DFT results

AgKSe (P4/nmm, tetragonal) / a calculation of effective masses (r2SCAN on HSE06's structure, without spin-orbit coupling) / minimum eigenvalue of the hole effective-mass tensor: 0.64 m₀ / effective hole mass m_h* along the direction of largest mass: 44.02 m₀ / energy separation between the highest and second-highest valence bands at the VBM k-point: 0.00 eV / minimum interband spacing to the next-higher band over near-edge electron states: 2.05 eV / closest approach in energy of the top valence band to the next lower band around the VBM: 0.00 eV / mean m* of the heavier charge carrier (r²SCAN): 0.95 m₀